DFT results

When LiScTe2 [R-3m] is calculated with DFT-PBEsol, the hole eff. mass (directional harmonic avg.) is 0.262 m₀, the Hill shear modulus is 24.56 GPa, the modulus of elasticity (Hill average) is 60.88 GPa, the C11 is 81.51 GPa and the C12 is 21.81 GPa. When LiTaSe3 [R3c] is calculated with DFT-PBEsol, the hole eff. mass (directional harmonic avg.) is 0.323 m₀, the Hill shear modulus is 21.97 GPa, the modulus of elasticity (Hill average) is 57.76 GPa, the C11 is 84.56 GPa, the C12 is 27.96 GPa and the C13 is 37.44 GPa. We ran EV93 on Ca4Mg2Te5S [C2/m] and found that its hole eff. mass (directional harmonic avg.) is 0.439 m₀. We ran r²SCAN+rVV10+SOC on Ca3SeTe2 [Immm] and found that its hole eff. mass (directional harmonic avg.) is 0.343 m₀. When Rb3InI4 [Cmmm] is calculated with DFT-PBEsol (remark: doubtful), the hole eff. mass (directional harmonic avg.) is 3.818 m₀. When Ba2Ca2P2O [I4/mmm] is calculated with DFT-PBEsol, the hole eff. mass (directional harmonic avg.) is 0.230 m₀, the Hill shear modulus is 34.49 GPa, the modulus of elasticity (Hill average) is 85.08 GPa, the C11 is 116.0 GPa and the C12 is 32.03 GPa. When Pb2Sn2HgS5 [Cm] is calculated with r²SCAN+rVV10 (remark: doubtful), the hole eff. mass (directional harmonic avg.) is 0.621 m₀. We ran r²SCAN+D3(BJ) on K2ThIBr5 [Cm] (remark: doubtful) and found that its hole eff. mass (directional harmonic avg.) is 3.713 m₀. We ran HSE06+D3(BJ) on CaCdF2Cl2 [P2/m] (remark: doubtful: this method may have relaxed the cell to another structure than the given one) and found that its hole eff. mass (directional harmonic avg.) is 4.831 m₀, its Hill shear modulus is 11.80 GPa, its modulus of elasticity (Hill average) is 30.28 GPa, its ω_max(Γ) of the simulation cell is 365.7 cm^-1 and its enthalpy of mixing ΔH_mix from the R-3m end members CdFCl and CaFCl is -8.227 meV atom⁻¹. We ran WC on NaLuTe2 [R-3m] and found that its hole eff. mass (directional harmonic avg.) is 0.288 m₀. When Sr3Sc2Ag2O5Se2 [I4/mmm] is calculated with DFT-r2SCAN, the hole eff. mass (directional harmonic avg.) is 0.829 m₀. When RaS2 [C2/c] is calculated with r²SCAN+rVV10 (remark: doubtful), the hole eff. mass (directional harmonic avg.) is 1.786 m₀. We ran DFT-r2SCAN on YInSTe [R3m] and found that its hole eff. mass (directional harmonic avg.) is 0.324 m₀. We ran AK13 on Cd2Be4SOTe4 [C2] (remark: doubtful) and found that its hole eff. mass (directional harmonic avg.) is 0.495 m₀. We ran rSCAN on Cs2K2ZnBiP [R3m] and found that its hole eff. mass (directional harmonic avg.) is 1.404 m₀. When CsInS2 [I-4m2] is calculated with DFT-r2SCAN (remark: doubtful), the hole eff. mass (directional harmonic avg.) is 1.388 m₀. When K2Te5 [C2/m] is calculated with DFT-r2SCAN, the hole eff. mass (directional harmonic avg.) is 0.342 m₀. We ran DFT-PBEsol on Ag3Al2GaSe6 [P31m] and found that its hole eff. mass (directional harmonic avg.) is 0.461 m₀, its Hill shear modulus is 22.92 GPa, its modulus of elasticity (Hill average) is 62.09 GPa, its ω_max(Γ) of the simulation cell is 329.8 cm^-1, its enthalpy of mixing ΔH_mix from the P3m1 end members AgAlSe2 and AgGaSe2 is 0.914 meV atom⁻¹ and its Poisson's ratio ν_H in the Hill approximation is 0.354. When Ba4Te3O [Pm-3m] is calculated with DFT-HSE06, the hole eff. mass (directional harmonic avg.) is 1.269 m₀. When Al2CS [I-42d] is calculated with DFT-r2SCAN (remark: doubtful), the hole eff. mass (directional harmonic avg.) is 0.520 m₀. When InBiS2 [R3m] is calculated with DFT-PBEsol, the hole eff. mass (directional harmonic avg.) is 0.225 m₀, the Hill shear modulus is 15.23 GPa, the modulus of elasticity (Hill average) is 39.92 GPa, the C11 is 60.88 GPa and the C12 is 26.24 GPa. When Cs2AcLaSe4 [P2/m] is calculated with DFT-r2SCAN (remark: doubtful), the hole eff. mass (directional harmonic avg.) is 0.686 m₀. We ran DFT-r2SCAN on InGaAl2P3Sb [Cm] and found that its hole eff. mass (directional harmonic avg.) is 0.238 m₀, its ω_max(Γ) of the simulation cell is 430.3 cm^-1 and its enthalpy of mixing ΔH_mix from the Cm end members In2Al2P3Sb and Ga2Al2P3Sb is -5.633 meV atom⁻¹. When Mg2Pb2SSe3 [P3m1] is calculated with DFT-PBEsol, the hole eff. mass (directional harmonic avg.) is 0.952 m₀.